Task: estimate the r²SCAN result for Mg at the Σ13 symmetric tilt grain boundary of fcc Cu with boundary plane (320) and tilt axis [001] (solute on the Cu site 1.7 Å away from the interface plane, boundary area of 0.69 nm² per solute atom) (remark: this method missed its lab check).
Answer: segregation energy from a substitutional site in bulk Cu (negative if bound) -0.40 eV